{"formula": "CdMg2S3", "sg": "I-4m2", "xc": "PBEsol", "elastic constant C33 [GPa]": 69.39, "elastic constant C44 [GPa]": 26.83, "Poisson's ratio (Hill average)": 0.364, "longitudinal speed of sound in a polycrystal [km/s]": 5.209, "transverse speed of sound in a polycrystal [km/s]": 2.410, "elastic Debye temperature [K]": 283.2}
{"formula": "W2P", "sg": "I4/mcm", "case": "constrained to the W2B lattice", "xc": "HSE12s", "lowest optical phonon at the zone centre (negative if imaginary) [cm⁻¹]": 154.2}
{"formula": "WPt2", "sg": "Immm", "xc": "rev-vdW-DF2", "remark": "doubtful: it includes the strain energy of another functional's geometry", "formation energy [eV/atom]": -0.34}
{"formula": "Y2ZnSi", "sg": "Amm2", "xc": "PBEsol", "resistivity at 300 K [μΩ cm]": 71.3}
{"formula": "SrMgAl2Ge2", "sg": "P-3m1", "xc": "PET-OMAD-S (machine-learned potential)", "lowest optical phonon at the zone centre (negative if imaginary) [cm⁻¹]": 110.5}
{"formula": "NiAs-type AlP", "case": "under 2 GPa", "xc": "GFN1-xTB (tight binding)", "volume [Å³/atom]": 17.2}
{"formula": "InGa3PSb2As", "sg": "Pmm2", "case": "-3% [001] uniaxial strain", "xc": "r²SCAN", "energy relative to the unstrained cell [meV/atom]": 4.978, "uniaxial stress, positive in tension [GPa]": -1.944}
{"formula": "La2Sc3In2N7", "sg": "R3m", "xc": "PBEsol", "electron effective mass [m_e]": 0.42}
{"formula": "H3SBr", "sg": "R3m", "case": "-1.5% [1-100] uniaxial strain", "xc": "r²SCAN+D3(BJ)", "remark": "doubtful: it relaxed to a cell whose proportions differ from the given one's by over 8%", "volume [Å³/atom]": 15.0}
{"formula": "ZnAg", "sg": "P-3m1", "xc": "LDA", "density of states within about 0.2 eV of the Fermi level [states/eV per atom]": 0.283, "mean Fermi velocity [10⁵ m/s]": 10.09}
{"formula": "Mg2SSe", "sg": "R-3m", "case": "biaxial ε_∥ = -0.5%, (0001) plane", "xc": "PET-OMAD-S+D3(BJ) (machine-learned potential)", "remark": "without LO-TO splitting", "highest zone-center phonon [cm-1]": 354}
{"formula": "InAl4P5", "sg": "R3m", "xc": "BLYP+D3(BJ)", "electron effective mass [m_e]": 0.36}